| compound | space group | case | functional | remark | result | lab value |
|---|---|---|---|---|---|---|
| Sc4ZrN4 | No. 87 | - | r2SCAN+rVV10 | - | theoretical band gap 0.00 eV | - |
| Nd4Pt3Ga16 | No. 123 | - | DFT (r2SCAN) | - | density 8.66 g/cm³; energy above competing phases 26 meV/atom; states at Fermi level 0.22 per eV per atom | - |
| YRe2SiC(110) surface | No. 63 | - | RPA, on RPBE's structures | - | adsorption energy of CO in the RPA -2.59 eV | - |
| scandium digermanide (ScGe2) | No. 63 | - | r2SCAN+rVV10 | - | density 5.79 g/cm³; cohesive energy 4.72 eV/atom; states at Fermi level 0.355 per eV per atom | - |
| HgBeTe2 | I-42d | Cu on Be's site | the study of a defect (r2SCAN+rVV10, against HSE06's band edges) | - | defect's formation energy in mid-gap, under the growth that favours it -0.20 eV | - |
| Ba5Nb3O12F | P63/m | - | r2SCAN+rVV10 | - | formation energy -3.26 eV/atom | - |
| CdAsP | No. 24 | - | hybrid DFT (HSE06) | - | theoretical least direct gap 1.76 eV; theoretical band gap with spin-orbit coupling 1.16 eV; density 5.05 g/cm³; energy above competing phases 37 meV/atom | - |
| Ta5Nb3 | P4/mmm | (102) surface | DFT (r2SCAN) | - | surface energy 2.58 J/m2 | - |
| lanthanum monogermanide (LaGe) | No. 62 | (001) slab | r2SCAN+rVV10 | - | surface energy 0.96 J/m2 | - |
| Th4Si3S(201) surface | No. 65 | - | DFT (r2SCAN) | on (201), N next to Th, H to Si and Th | barrier to splitting adsorbed NH3 in r2SCAN 0.92 eV; transition-state energy for splitting NH3 in r2SCAN -0.136 eV; energy of NH3's fragments side by side in r2SCAN -0.97 eV | - |
| Hf6CN2 | P42/mnm | - | DFT (r2SCAN) | - | bulk modulus 198 GPa | - |
| LaZnAl | C2/m | (001) surface | RPBE | on (001), with the saddle 0.64 eV below the gas | barrier to splitting gaseous CO2 in RPBE 0.00 eV | - |
| BaSrLuBiO6 | No. 7 | - | r2SCAN+rVV10 | - | formation energy -2.74 eV/atom | - |
| quadruple perovskite HoCu3Fe4O12 | - | - | DFT (r2SCAN) | - | formation energy -1.59 eV/atom | - |
| manganese selenate (MnSeO4) | No. 62 | - | r2SCAN+U+rVV10 | - | density 4.12 g/cm³; energy above competing phases 74 meV/atom | density = 4.157 g/cm³ (β, ZnSO4 type, X-ray density) |
| alpha-stannous tungstate | - | - | hybrid DFT (HSE06) | - | theoretical band gap 1.92 eV | band gap = 1.7 eV (α, orthorhombic) |
| AgIn3As2Te2 | No. 115 | - | DFT (r2SCAN) | - | net magnetic moment 0.00 μB/atom | - |
| Mn2FeCo | No. 216 | - | DFT (r2SCAN) | - | formation energy 0.04 eV/atom | - |
| Hf15PdC8N8 | No. 1 | - | DFT (r2SCAN) | - | volume 12.2 Å³/atom | - |
| La2IrZn3 | No. 8 | - | DFT (r2SCAN) | - | volume 21.5 Å³/atom | - |
| TbPt2Al | No. 194 | - | DFT (r2SCAN) | 4f levels left out | theoretical band gap 0.00 eV | - |
| Cs2AgNbS4(001) surface | No. 70 | - | DFT (r2SCAN) | - | surface energy 0.12 J/m2 | - |
| PrAsTe | No. 62 | - | r2SCAN+rVV10 | - | shear modulus 42 GPa; Young's modulus 105 GPa | - |
| LaAu4Zn6(20-21) surface | No. 187 | - | RPBE | - | adsorption energy of OH by RPBE -1.05 eV; adsorption energy of Cl by RPBE -1.68 eV; adsorption energy of Cl less that of OH by RPBE -0.629 eV | - |